DFT results

Pt2Al3 [P-3m1], nickel dopant on a platinum site (Ni_{Pt}), 1 in every 12 substituted
functional: PBE
substitution energy: 1.15 eV

CdZn2O3 [Imm2], copper dopant on a zinc site (Cu_{Zn}), 1 in every 10 substituted
functional: LDA
remark: doubtful: it includes the strain energy of another functional's geometry
substitution energy: 2.82 eV

GaAl5As6 [Pmm2], antimony dopant on an arsenic site (Sb_{As}) (site 2 of 4), 1 in every 12 substituted
functional: PBE
remark: doubtful: it includes the strain energy of another functional's geometry
substitution energy: 0.67 eV

MgZnSSe [P3m1], Sb substituting for S (next to 4 Zn), 1 in 12
functional: PET-OMat-S (machine-learned potential)
substitution energy: 2.49 eV

In2AlAs3 [I-4m2], selenium dopant on an arsenic site (Se_{As}) (next to 2 Al and 2 In), 1 in every 15 substituted
functional: r²SCAN+rVV10
remark: doubtful: it includes the strain energy of another functional's geometry
substitution energy: 0.46 eV

Hf6CN5 [P-3m1], sulfur dopant on a nitrogen site (S_{N}) (site 1 of 3), 1 in every 15 substituted
functional: MACE-MPA-0 (machine-learned potential)
substitution energy: 1.95 eV

In4PN3 [P-43m], tellurium dopant on a phosphorus site (Te_{P}), 1 in every 4 substituted
functional: r2SCAN
remark: doubtful
substitution energy: 0.84 eV

β-gallia [C2/m], fluorine dopant on an oxygen site (F_{O}) (site 1 of 3), 1 in every 18 substituted
functional: r²SCAN+D3(BJ)
remark: doubtful: it includes the strain energy of another functional's geometry
substitution energy: 1.61 eV

Ba2AgSb [Fm-3m], lead dopant on an antimony site (Pb_{Sb}), 1 in every 8 substituted
functional: PBEsol
remark: doubtful
substitution energy: 1.06 eV

ordered Sn0.25Si0.75 [R3m], antimony dopant on a silicon site (Sb_{Si}) (next to 3 Si and 1 Sn), 1 in every 21 substituted
functional: MACE-MPA-0 (machine-learned potential)
substitution energy: 0.21 eV

zirconium trichloride (ZrCl3) [P6_3/mcm], hafnium dopant on a zirconium site (Hf_{Zr}), 1 in every 6 substituted
functional: PBE+D3(BJ)
substitution energy: 0.16 eV

ZrTa2C3 [P-3m1], titanium dopant on a zirconium site (Ti_{Zr}), 1 in every 4 substituted
functional: PBEsol
substitution energy: 0.22 eV

Sn3Se2Te [P-3m1], antimony dopant on a tellurium site (Sb_{Te}), 1 in every 4 substituted
functional: PET-OMAD-S (machine-learned potential)
substitution energy: 0.73 eV

ordered MgGe0.5Si0.5N2 [P2_1], antimony dopant on a silicon site (Sb_{Si}), 1 in every 4 substituted
functional: MACE-MPA-0 (machine-learned potential)
substitution energy: 4.36 eV

Fe2VN3 [P3m1], Nb substituting for V, 1 in 4
functional: MACE-MPA-0 (machine-learned potential)
substitution energy: 0.28 eV

InAlSb2 [P3m1], Si substituting for Al, under -1.2% of biaxial strain in the (0001) plane, 1 in 9
functional: PET-MAD-S 1.6 (machine-learned potential)
substitution energy: 1.20 eV

ε-indium monoselenide, iodine dopant on a selenium site (I_{Se}) (site 2 of 2), 1 in every 16 substituted
functional: PBE+D3(BJ)
substitution energy: 0.76 eV

Co4GeSi3 [R3], Zn substituting for Co (next to 6 Co, 1 Ge and 6 Si), 1 in 16
functional: MACE-MPA-0 (machine-learned potential)
substitution energy: 2.29 eV

ordered W0.5Mo0.5S0.5Se1.5 [P3m1], niobium dopant on a molybdenum site (Nb_{Mo}), 1 in every 4 substituted
functional: vdW-DF-C09
remark: doubtful: it includes the strain energy of another functional's geometry
substitution energy: -0.77 eV

lithium fluoride (LiF) [Fm-3m], cadmium dopant on a lithium site (Cd_{Li}), 1 in every 16 substituted
functional: revPBE+D3(BJ)
remark: doubtful: it includes the strain energy of another functional's geometry
substitution energy: 6.53 eV

B2CTe [R3m], selenium dopant on a tellurium site (Se_{Te}), 1 in every 7 substituted
functional: PBE
remark: doubtful: it includes the strain energy of another functional's geometry
substitution energy: -1.89 eV

ordered Hf0.6Zr0.4S1.8Se0.2 [Cm], iodine dopant on a sulfur site (I_{S}) (site 4 of 9), 1 in every 18 substituted
functional: MACE-MPA-0+D3(BJ) (machine-learned potential)
substitution energy: 0.41 eV

Cd2SSe [P3m1], Cl substituting for S, 1 in 9
functional: revPBE+D3(BJ)
remark: doubtful: it includes the strain energy of another functional's geometry
substitution energy: 0.73 eV

ordered Hg0.8Zn0.2Te [Cm], arsenic dopant on a tellurium site (As_{Te}) (site 5 of 5), 1 in every 15 substituted
functional: SevenNet-l3i5 (machine-learned potential)
substitution energy: 0.45 eV